Compound  Space group  Case  Theory  Remark  Result
beta-Li3Sb  -  -  rVV10  -  G_H 24.76 GPa; Hill Young's modulus E_H 58.94 GPa; elastic stiffness c11 44.42 GPa; elastic stiffness c12 25.35 GPa; elastic stiffness c44 45.89 GPa
monoclinic TiTaNi2Si4  P2/m  -  PBEsol  doubtful: it includes the strain energy of another functional's geometry  ΔE_f -0.49 eV per atom
monoclinic Ta3NbC4  C2/m  +1% biaxial strain in the (001) plane  WC  -  mean density of states in a window of roughly ±0.2 eV centred on E_F 0.348 states/eV per atom
In2AlAs2Sb  Imm2  +1% uniaxial strain along [001]  LDA  -  average volume per atom 27.8 Å³/atom